Calculated properties

Task: estimate the PBE result for the V_{Cl}^{0} defect in Sr2NCl (space group R-3m) (28-atom simulation cell, +1% equibiaxial strain parallel to (0001)) (remark: doubtful).
Answer: net spin magnetic moment per cell 0.000 μ_B and maximum atom-resolved spin moment 0.000 μ_B

Task: estimate the optB86b-vdW result for a neutral S vacancy (next to 3 Ti) in TiSnS4 (space group P-3m1) (24-atom cell) (remark: doubtful: the moment doesn't fit the electron count, so bands are partly filled on this k-mesh).
Answer: net spin magnetic moment per cell 1.879 μ_B and maximum atom-resolved spin moment 0.473 μ_B

Q: What does PBE give for the Ga_{Si} defect in low quartz (SiO2) (sublattice concentration 1/9)?
A: The net spin magnetic moment per cell is 1 μ_B and the maximum atom-resolved spin moment is 0.154 μ_B.

Q: What does LDA give for the Sb_{i}^{0} defect in BiSbTe2 (space group P3m1) (36 atoms per supercell) (remark: doubtful)?
A: The net spin magnetic moment per cell is 0.464 μ_B and the maximum atom-resolved spin moment is 0.096 μ_B.

Task: estimate the r²SCAN+D3(BJ)-ATM result for the Mg_{Li} defect in rock-salt LiCl (space group Fm-3m) (sublattice concentration 1/27).
Answer: net spin magnetic moment per cell 1 μ_B and maximum atom-resolved spin moment 0.319 μ_B

Task: estimate the r2SCAN result for the H_{i}^{0} defect in cotunnite-type CaH2 (24 atoms per supercell).
Answer: net spin magnetic moment per cell 1 μ_B and maximum atom-resolved spin moment 0.089 μ_B

Q: What does PBE give for the Mn_{Si} defect (next to 4 Si) in Si5C3 (space group P-43m) (sublattice concentration 1/20) (remark: doubtful: the moment doesn't fit the electron count, so bands are partly filled on this k-mesh)?
A: The net spin magnetic moment per cell is 1.962 μ_B and the maximum atom-resolved spin moment is 1.996 μ_B.

Q: What does r2SCAN give for the N_{O} defect (site 2 of 2) in ScAl3O6 (space group R3) (16.7% N substitution)?
A: The net spin magnetic moment per cell is 1 μ_B.

Q: What does r²SCAN+rVV10 give for the O_{Cl} defect in SmSI-type HfNCl (25% O-doped, at a (0001) biaxial strain of +1.6% (ordered structure's axes))?
A: The net spin magnetic moment per cell is 1 μ_B and the maximum atom-resolved spin moment is 0.333 μ_B.

Task: estimate the r²SCAN+D3(BJ) result for the Si_{P} defect (next to 3 Al and 1 Ga) in GaAlP2 (space group P3m1) (sublattice concentration 1/18) (remark: doubtful).
Answer: net spin magnetic moment per cell 0.500 μ_B and maximum atom-resolved spin moment 0.074 μ_B

Task: estimate the PBEsol result for the P_{S} defect (site 4 of 4) in IrS2 (space group Pnma) (sublattice concentration 1/32) (remark: doubtful: the moment doesn't fit the electron count, so bands are partly filled on this k-mesh).
Answer: net spin magnetic moment per cell 0.504 μ_B and maximum atom-resolved spin moment 0.095 μ_B

Q: What does PBEsol give for a neutral Cl vacancy in FePCl (space group Pmn21) (24-atom cell) (remark: doubtful: the moment doesn't fit the electron count, so bands are partly filled on this k-mesh)?
A: The net spin magnetic moment per cell is 0.812 μ_B and the maximum atom-resolved spin moment is 0.433 μ_B.

Task: estimate the PBE result for In substituting for Si (6-fold site) in GeSi2N4 (space group R3m) (1 in 8) (remark: doubtful).
Answer: net spin magnetic moment per cell 0.251 μ_B and maximum atom-resolved spin moment 0.018 μ_B

Task: estimate the WC result for the Pb_{In} defect in ScInN2 (space group R-3m) (in-plane biaxial strain of -2%, (0001) orientation (pseudocubic {111}), 1-in-7 substitution) (remark: doubtful).
Answer: net spin magnetic moment per cell 0.000 μ_B and maximum atom-resolved spin moment 0.000 μ_B

Task: estimate the PBEsol result for the V_{O}^{0} defect (site 3 of 4) in phoenicochroite (CrPb2O5) (32 atoms per supercell) (remark: doubtful: it relaxed to a cell whose proportions differ from the given one's by over 8%).
Answer: net spin magnetic moment per cell 2 μ_B and maximum atom-resolved spin moment 0.736 μ_B

Q: What does HSE06 give for the S_{I} defect (4-fold site) in CsPbI3 (space group I4/mcm) (16.7% S substitution) (remark: doubtful)?
A: The net spin magnetic moment per cell is 0.000 μ_B and the maximum atom-resolved spin moment is 0.000 μ_B.

Task: estimate the PBEsol result for Cd substituting for In in InAl3AsSb3 (space group R3m) (1 in 4) (remark: doubtful: the moment doesn't fit the electron count, so bands are partly filled on this k-mesh).
Answer: net spin magnetic moment per cell 0.550 μ_B and maximum atom-resolved spin moment 0.057 μ_B

Task: estimate the PBEsol result for the Bi_{Mg} defect (site 1 of 2) in Mg2SnSiN4 (space group I-4) (sublattice concentration 1/8) (remark: doubtful).
Answer: net spin magnetic moment per cell 0.108 μ_B and maximum atom-resolved spin moment 0.024 μ_B

Q: What does r2SCAN give for the Zn_{Ga} defect in KGaF4 (space group I-4m2) (sublattice concentration 1/5)?
A: The net spin magnetic moment per cell is 1 μ_B and the maximum atom-resolved spin moment is 0.249 μ_B.

Q: What does r2SCAN give for Zn substituting for B in RbMgBO3 (space group P63/mmc) (1 in 6)?
A: The net spin magnetic moment per cell is 0.991 μ_B and the maximum atom-resolved spin moment is 0.156 μ_B.

Task: estimate the vdW-DF-C09 result for the V_{C}^{0} defect (site 1 of 2) in hexagonal graphite (C) (48 atoms per supercell) (remark: doubtful).
Answer: net spin magnetic moment per cell 0.491 μ_B and maximum atom-resolved spin moment 0.124 μ_B

Task: estimate the revPBE result for the Ga_{Zn} defect in ZnN2O6 (space group Pa-3) (sublattice concentration 1/4).
Answer: net spin magnetic moment per cell 1 μ_B and maximum atom-resolved spin moment 0.045 μ_B

Q: What does AM05 give for Ru substituting for Co in half-Heusler HfCoBi (space group F-43m) (1 in 8) (remark: doubtful)?
A: The net spin magnetic moment per cell is 0.000 μ_B and the maximum atom-resolved spin moment is 0.000 μ_B.

Task: estimate the PBE0 result for Ta substituting for Sn (site 2 of 4) in Sn4S5Se3 (space group P3m1) (25% Ta) (remark: doubtful).
Answer: net spin magnetic moment per cell 0.120 μ_B and maximum atom-resolved spin moment 0.090 μ_B

Task: estimate the PBEsol result for the Pb_{V} defect in VOF (space group R-3m) (sublattice concentration 1/8).
Answer: net spin magnetic moment per cell 13 μ_B and maximum atom-resolved spin moment 1.868 μ_B

Q: What does PBE give for the V_{In}^{0} defect (next to 4 Sb) in In3Al3P2Sb4 (space group P3m1) (36 atoms per supercell) (remark: doubtful: the moment doesn't fit the electron count, so bands are partly filled on this k-mesh)?
A: The net spin magnetic moment per cell is 0.728 μ_B and the maximum atom-resolved spin moment is 0.045 μ_B.

Task: estimate the HSE03 result for the Si_{Al} defect (site 1 of 3) in ScAl3N4 (space group P3m1) (sublattice concentration 1/12) (remark: doubtful).
Answer: net spin magnetic moment per cell 1 μ_B

Task: estimate the PBEsol result for the Pb_{Li} defect in ferroelectric LiTaO3 (space group R3c) (sublattice concentration 1/8) (remark: doubtful).
Answer: net spin magnetic moment per cell 0.136 μ_B and maximum atom-resolved spin moment 0.030 μ_B

Task: estimate the PBE result for the B_{i}^{0} defect in B20 CoSi (32 atoms per supercell) (remark: doubtful).
Answer: net spin magnetic moment per cell 0.397 μ_B and maximum atom-resolved spin moment 0.054 μ_B

Q: What does r2SCAN give for N substituting for O (3-fold site) in MgZnGe2O6 (space group R3) (1 in 24)?
A: The net spin magnetic moment per cell is 1 μ_B and the maximum atom-resolved spin moment is 0.603 μ_B.

Task: estimate the PBEsol result for a neutral Mg vacancy in MgSiO3 (space group R3c) (40-atom cell).
Answer: net spin magnetic moment per cell 2 μ_B and maximum atom-resolved spin moment 0.205 μ_B

Q: What does r2SCAN give for a neutral Ba vacancy in BaTiO3 (space group Amm2) (under -2.4% of biaxial strain in the (001) plane, 30-atom cell) (remark: doubtful)?
A: The net spin magnetic moment per cell is 1.999 μ_B and the maximum atom-resolved spin moment is 0.176 μ_B.